First-principles data

crystal & system & functional & remark & molar sublimation enthalpy Δ_subH_m(298 K) [kJ mol⁻¹] \\
\hline
solid Pd(C8H8F6NO2)2 (C8H8F6NO2 has SMILES COCCN=C(C=C([O-])C(F)(F)F)C(F)(F)F) & molecular crystal, P$\bar{1}$, Z = 2 (primitive cell), ordered model of the disordered structure & PBE0-D4//rev-vdW-DF2 & the same calculation in rev-vdW-DF2 missed its lab check on differences between like compounds & 112.3 \\
solid Os(tfac)2(CO)2 & molecular crystal, space group P-1, 2 formula units per primitive cell, hypothetical packing copied from the Ru analogue, an ordered model of a disordered crystal & rev-vdW-DF2 & this method missed its lab check on differences between like compounds; this functional's sublimation energies depend on the pseudopotentials & 101.3 \\
formation of gas-phase VF$_5$ from crystalline VF$_5$ & chain structure, space group Pnma, 8 formula units per primitive cell & r2SCAN-D4//rev-vdW-DF2 & the same calculation in rev-vdW-DF2 missed its lab check on differences between like compounds & 49.6 \\